According to HSE06 hybrid DFT, an O vacancy (charge +1; the missing O was bonded to 2 In, 1 Ga and 1 Zn; nearest metals Ga at 1.6 Å, Zn at 2.0 Å, In at 2.1 Å, In at 2.5 Å and Zn at 3.3 Å) in non-crystalline InGaZnO4 formed by cooling at 3 kelvin per picosecond (remark: not checked against measurements; a learned potential made the glass) has an energy relative to the average of the two neighboring charge states (positive if this form is never stable) of 0.46 eV. At the DFT (PBEsol) level, Pca2₁ ZrO2 with 3.12% Sr on cation sites, compensated by vacancies on 1.56% of O sites (one Zr31SrO63 quasi-random supercell as a single-domain (111) film, equibiaxial strain of +3%, Voigt axes set with 1 on the long axis and 3 on the polarization vector counted from the fluorite structure) (remark: not checked against measurements) shows an e33 of -1.46 C m⁻², an e31 of -1.98 C m⁻², an e32 of -2.73 C m⁻², an e15 of -0.20 C m⁻² and an e24 of 1.09 C m⁻². At the r²SCAN+rVV10 on rescaled rev-vdW-DF2 geometries level, Br in place of one Sc atom 2.6 Å below the Al/Sc-terminated Al3Sc(111) surface (Br relaxes off the site) (remark: the same calculation in rev-vdW-DF2 missed its lab check on pure metals) shows an E_f(Br_Sc) vs. HBr(g) − 0.5 H2(g) and solid Sc of 3.59 eV and an E_segr from a like site at 4.9 Å depth to this site (negative if exothermic) of -1.50 eV. According to r²SCAN molecular dynamics, the recoil ejection of N from the surface of rearranged form of bare β-Si3N4(0001) (kick 25° from the outward normal at a random open azimuth to the N atom, which has 2 N-Si bonds to the surface and is outermost, 1.50 nm² cell at 0 K, one trajectory after a recoil of 9.981 eV) has a maximum restoring force on the N atom of 6.91 eV/Å, a nitrogen height increase Δh at peak force of 1.02 Å, a zenith angle of the direction of travel as the ejected N clears the surface of 70 degrees, a tangential kinetic energy of the nitrogen atom as it breaks free of the surface of 1.06 eV, an E_kin of the slab at the instant the ejected N clears the surface of 0.90 eV and a greatest atomic displacement in the substrate at the instant the recoiling N escapes of 0.56 Å. According to ωB97M-V//ωB97X-D3(BJ), the gas-phase dissociation n-Si4H10 → SiH3SiHSiH2SiH3 + H (parent molecule: tetrasilane) (remark: not checked against measurements) has a BDE(0 K) of 3.66 eV. According to r2SCAN meta-GGA, P substituting for Ru at the metastable form of the coincidence interface of RuAl(110) with O-terminated α-quartz SiO2(0001) (1 solute per 1.26 nm², 10:6 surface unit cell match, twist angle 0°, SiO2 strain 1.1% and -1%) (remark: not checked against measurements; an idealized interface, with no sites tried inside the SiO2; the partner has distorted; the clean interface may be only metastable; the host has moments that may be an artifact; the interface was relaxed in a higher electronic state) has an E_seg,min (from a substitutional site in bulk RuAl, negative if bound) of -3.84 eV. At the RPBE on PBEsol geometries level, Mo-site Al impurity at the mixed dislocation (b = 1/2⟨111⟩, character angle 71°) in Mo (space group Im-3m, no. 229) (slip vector 1/2⟨111⟩ on (110), line sense along ⟨111⟩, one defect per 8.1 Å of dislocation length) (remark: the same calculation in r2SCAN missed its lab check in other metals) shows a defect–dislocation binding energy, positive for attraction of 0.42 eV. According to r2SCAN meta-GGA, brittle cleavage parallel to the (111) crystallographic plane of AlCo (space group Pm-3m, no. 221) (remark: this method missed its lab check; r2SCAN probably overstates the clean faces' magnetism; leaves out plastic flow and lattice trapping) has a Griffith critical stress intensity factor K_Ic of 1.43 MPa m^0.5. At the r²SCAN ΔSCF level, an In atom (with a share of the trapped electrons; neighbours O at 2.13, 2.14, 2.25 and 2.31 Å; nearest metal In at 3.00 Å; 4.82 Å from the defect) at an O vacancy holding one H (charge -1; as H on metal; the missing O was bonded to 2 In and 2 Zn; nearest metals Zn at 1.9 Å, Zn at 2.0 Å, In at 2.2 Å, In at 2.4 Å and Zn at 3.3 Å) in a-In-Zn-O (cation ratio In:Zn = 1:2) (remark: not checked against measurements; a learned potential made the glass; it may ionize in a larger cell; metals trap two of the electrons, and in HSE06 such forms are almost never as stable as charge +1; without the cell's charged background, about 0.2 eV higher per unit of positive charge) shows an In 3d binding energy relative to the average for indium in the defect-free film of -0.66 eV. According to ωB97X-D3(BJ), gaseous Si(NMe2)2(OMe)⁺ (singlet, cation of: bis(dimethylamido)(methoxo)silicon) has a Hirshfeld partial charge on silicon of 0.69 e, a q_Hirshfeld per NMe2 ligand of 0.15 e and a Hirshfeld fragment charge of CH3O of 0.01 e. According to r²SCAN-D4//ωB97X-D3(BJ), the gas-phase ion-pair formation e⁻ + Te(iPr)F → Te(iPr)⁺ + F⁻ + e⁻ (remark: not checked against measurements) has a 0 K thermochemical limit for the reaction of 8.31 eV. According to r2SCAN meta-GGA, Zn on Zr's site in HfZrO4 (space group P-1) (an ordered alloy) (remark: this charge state isn't settled) has a dNN(Zn–O) at q = +2 of 1.95 Å, a Zn off-site displacement, q = +2 of 0.83 Å, a dNN(Zn–O) at q = +1 of 2.00 Å and a Zn off-site displacement, q = +1 of 0.53 Å. At the r2SCAN meta-GGA level, an O atom (bonded to 3 In; 3.72 Å from the defect) at interstitial H (charge -1; as a hydroxyl; nearest metals In at 2.9 Å, In at 2.9 Å, In at 2.9 Å, In at 3.0 Å and In at 3.0 Å) in amorphous In2O3 (remark: such values missed their lab check; a learned potential made the glass; it may ionize in a larger cell; metals trap two of the electrons, and in HSE06 such forms are almost never as stable as charge +1; includes a lasting rearrangement of the glass) shows a ¹⁷O quadrupolar coupling constant C_Q of 5.84 MHz and an EFG tensor asymmetry of 0.28. According to r²SCAN+rVV10, Pca2₁ ZrO2 with 9.38% Sr on cation sites, compensated by vacancies on 4.69% of O sites (fully relaxed, one Zr29Sr3O61 special quasirandom structure (SQS), single-domain, x_1 along the long axis and x_3 along P, with P referenced to fluorite) (remark: not checked against measurements) has a C11 of 291 GPa, a C22 of 332 GPa, a C33 of 340 GPa, a C23 of 122 GPa, a C13 of 113 GPa and a C12 of 127 GPa. At the r2SCAN meta-GGA level, N diffusion in the fcc Rh matrix, away from grain boundaries (remark: this method missed its lab check) shows an energy of substitutional N above the most favourable N configuration there of 1.39 eV and a ΔE(N_i) relative to the most stable N state there of 0.00 eV. At the r²SCAN ΔSCF on r²SCAN+rVV10 geometries level, a surface Mg atom (bonded to 5 O, and to Cl of the adsorbate; level with the adsorbate-free surface's top heavy atom; one of 4 alike) beside intact adsorbed HfCl4 on clean MgO(100) (0.71 nm⁻² coverage) (remark: its lab check passed, but had no case like this; its calibration, in a metal, may not carry over; a bond of the surface opens) shows a binding energy Eb of the magnesium 2p3/2 level with respect to the vacuum level of the surface without adsorbates (calibrated to one measured line) of 54.02 eV. At the binary-encounter-Bethe (BEB) theory on Hartree-Fock orbitals with an ωB97M-V threshold level, gaseous BMe2(SMe) (name: (methanethiolato)dimethylborane) (remark: not checked against measurements) shows an electron collisional ionisation rate coefficient in a Maxwellian plasma with kT_e = 2 eV of 3.5e-16 m³/s, an electron collisional ionisation rate coefficient in a Maxwellian plasma with kT_e = 3 eV of 2.8e-15 m³/s, an electron collisional ionisation rate coefficient in a Maxwellian plasma with kT_e = 5 eV of 1.9e-14 m³/s and an electron collisional ionisation rate coefficient in a Maxwellian plasma with kT_e = 10 eV of 9.9e-14 m³/s. At the optB88-vdW//r²SCAN+rVV10 level, the reaction Ru(dmpd)2 → C14H21Ru* + H* (by C-H scission; Ru(dmpd)2 = bis(2,4-dimethylpentadienyl)ruthenium) on Cu2O(100) with bridging OH at an areal density of 5.6/nm², standing in for copper's native oxide (1.43 nm² surface unit cell) (remark: r2SCAN+rVV10 missed its lab check on barriers) shows an Ea from the adsorbed state of 1.52 eV and a saddle-point energy relative to the isolated reactants of 0.51 eV. According to LC-ωPBE-D3(BJ)/SMD//B3LYP-D4, the aqueous cleavage of the Si-O bond of SiH3-OSiH3 (a cluster model of hydrogen silsesquioxane) by HF (3 further explicit waters, etchant at 1 mol/L, associative path) (remark: this method missed its lab check; in ωB97M-V/SMD it lies below a neighboring minimum, so is no barrier from that side) has a ΔG(separated reactants → TS1) for Si-F formation with 2 H transfers at 25 °C of 48.7 kJ/mol and a Gibbs free energy of TS2 (2 H transfers) relative to the separated reactants at 25 °C of 46.2 kJ/mol. At the r²SCAN ΔSCF level, the nearest metal to an H on metal at an O vacancy holding one H (charge -1; with two electrons trapped on metals) in a-Ga-Zn-O (cation ratio Ga:Zn = 2:1) (remark: not checked against measurements; a learned potential made the glass; without the cell's charged background, about 0.2 eV higher per unit of positive charge; most sites are probably less stable than at charge +1) shows a site-averaged Ga 2p CLS (4 Ga sites, site BE minus mean Ga BE in the defect-free film) of -0.40 eV, a Ga 2p XPS binding-energy shift from the element's average in the defect-free film (lowest of 4 sites occupied by Ga) of -0.83 eV and a Ga 2p BE shift vs. the defect-free film's Ga mean (highest of 4 sites occupied by Ga) of 0.01 eV. At the RPBE ΔSCF on r²SCAN+rVV10 geometries level, a Si atom (bonded to O and 3 C) of intact adsorbed SiMe3(OH) on adsorbate-free Ru(0001) (0.99 nm⁻² coverage) (remark: not checked against measurements; the hole is probably overscreened in this small cell) shows a core-level Si 2p3/2 binding-energy shift (relative to Si bonded to O and 3 C in gaseous SiMe3(OH), after adding the adsorbate-free surface's work function) of -0.32 eV. According to r²SCAN-D4//ωB97X-D3(BJ), the splitting of a free NHCl2 molecule into neutral NHCl and Cl fragments (remark: not checked against measurements) has a BDE(0 K) of 1.87 eV. According to r²SCAN+rVV10, Sn-doped monoclinic ZrO2 (P21/c) with 3.12% of cation sites doped and uncompensated O vacancies on 3.12% of O sites (fully relaxed, single Zr31SnO62 SQS) (remark: not checked against measurements) has a shortest axis of the pseudocubic unit cell of 5.133 Å, a median of the three pseudocubic lattice parameters of 5.204 Å and a pseudocubic long-axis length of 5.326 Å. At the transition-state theory on optB88-vdW//r²SCAN+rVV10 (no better than guessing on published processes) level, the initial uptake of tricarbonyl(trimethylenemethane)ruthenium after the inhibitor CF3COOH (100 Pa; a full layer wherever it stays) on bare TiN(100) compared with a-Si3N4 terminated by 4.3 NH2 and 4.3 NH groups per nm² (p_precursor = 10 Pa) (remark: r2SCAN+rVV10 missed its lab check on sticking probabilities; first steps on ideal surfaces, not a film's selectivity; one patch of a glass that a learned potential made; the slab has a lower form; this approach missed its lab check on selectivity; uptake on Si3N4 is rough; uptake on TiN(100) may be too low) shows a decades of uptake selectivity, TiN(100) over Si3N4, at 150 °C of -53.9, a decades of uptake selectivity, TiN(100) over Si3N4, at 250 °C of -44.0 and a decades of uptake selectivity, TiN(100) over Si3N4, at 350 °C of -37.3. At the DFT (PBEsol) level, a single Ru adatom on two layers of pseudomorphic Ru on Pt(111) (remark: the same calculation in r2SCAN+rVV10 missed its lab check on metal adatoms; the added element's arrangement is assumed) shows an adatom adsorption energy, E_ads = E(slab+atom) − E(slab) − E(atom) of -6.367 eV. At the r2SCAN meta-GGA level, an O atom (neighbours Ga at 1.91 Å (which has 4 O), Zn at 2.01 Å (4 O), Zn at 2.06 Å (3 O), In at 2.19 Å (4 O); 2.62 Å from the defect) at an O vacancy holding one H (charge +1; as H on metal; the missing O was bonded to 2 In and 2 Zn; nearest metals Zn at 1.8 Å, In at 2.1 Å, In at 2.3 Å, Zn at 2.5 Å and In at 3.1 Å) in amorphous In-Ga-Zn oxide (In:Ga:Zn = 1:1:2) (remark: such values missed their lab check; a learned potential made the glass) shows a ¹⁷O quadrupolar coupling constant C_Q of -3.39 MHz and an EFG tensor asymmetry of 0.11. According to ωB97X-D3(BJ), the reactant complex of the gas-phase reaction Al(CH3CH(CH3)O)(CH3)2 + SiH3NHSiH3 → Al(CH3CH(CH3)O)(N(SiH3)2)(CH3) + CH4 (singlet; second reactant: a molecular model of an imide bridge; surface modeled: silicon nitride) has a length of the Al–C bond that is cleaved in the reaction of 1.96 Å, a MBO of the Al–C bond that breaks in the reaction of 1.11, a length of the H–N bond that is cleaved in the reaction of 1.02 Å, a MBO of the H–N bond that breaks in the reaction of 0.88, an Al-N internuclear distance for the bond formed in going from reactants to products of 1.98 Å and an Al-N MBO (bond formed on reaction) of 0.56. At the PBE0-D3(BJ) on r²SCAN+rVV10 geometries level, the reaction Si-Si + HF → Si-F + H-Si of one molecule with one Si-Si bond in SiN:H (Si-rich, amorphous, H content 13 at.%, model Si52N56H16) (lowest of all such bonds tested) (remark: barely checked against measurements; the glass is a bond-switching model; probably about 0.2 eV too low, to judge by coupled cluster on molecules) shows a relative TS energy ΔETS (w.r.t. the gas-phase reactant and guest-free glass) of 0.35 eV. At the HSE06 on r²SCAN geometries level, an O atom (of a hydroxyl; neighbours Ga at 1.90 Å (which has 4 O), Zn at 2.10 Å (5 O); H at 0.977 Å; 0.98 Å from the defect) at interstitial H (charge -1; as a hydroxyl; nearest metals Ga at 2.3 Å, In at 2.4 Å, In at 2.6 Å, Zn at 2.7 Å and In at 2.7 Å) in amorphous indium gallium zinc oxide with an atomic ratio of In:Ga:Zn = 4:1:1 (remark: such values missed their lab check; a learned potential made the glass; metals trap two of the electrons, and in HSE06 such forms are almost never as stable as charge +1) shows a ¹⁷O quadrupolar coupling constant C_Q of -5.96 MHz and an EFG tensor asymmetry of 0.58. At the transition-state theory on rev-vdW-DF2//r²SCAN+rVV10 level, the reaction O-H* + Ru(EtCp)2 → O-Ru(EtCp)* + EtCpH (Ru(EtCp)2 = bis(ethylcyclopentadienyl)ruthenium) at a full inhibitor layer of trimethoxy(propyl)silane (bound by Si(nPr)(OMe)3 + H* → SiC5H13O2* + CH4O; 2.5 per nm²), less one molecule per cell, on amorphous HfO2 film surface with an areal OH density of 6.7/nm² (at a gas pressure of 10 Pa, in a 1.19 nm² simulation cell) (remark: not checked against measurements; a surface atom is drawn up, over an unknown barrier; an unconfirmed saddle; one patch of a glass that a learned potential made; with estimated vibrations) shows a kB T² d ln k/dT for the reaction from the adsorbed state at 250 °C of 3.08 eV, a log10 of the forward rate constant from the adsorbed state (s⁻¹) at 250 °C of -17.2, a log10 of the back-reaction rate constant in s⁻¹ at 250 °C of 7.5 and a base-10 logarithm of the reactive sticking coefficient, 250 °C of -28.7. According to r²SCAN+rVV10, GaMe3 adsorbed on fluorinated anatase TiO2(101), with 5.2 terminal F and 5.2 bridging F per nm² (coverage 0.86 × 10¹⁴ cm⁻², molecular state) (remark: the gap nearly closes, so it's sensitive to the cell and method) has an E_def(surface) of 0.08 eV, an adsorbate deformation energy of 0.06 eV, an interaction energy of the deformed adsorbate and surface of -0.64 eV and a non-local dispersion part of the adsorption energy of -0.28 eV. At the HSE06+rVV10 on r²SCAN+rVV10 geometries level, one Bi atom on defect-free freestanding single-layer 1T-TiS2 (remark: the same calculation in r2SCAN+rVV10 missed its lab check) shows a binding energy at the global-minimum site with respect to the free atom, positive if bound of 1.05 eV and a transition-state energy relative to the isolated atom, for passage through the sheet of 2.48 eV.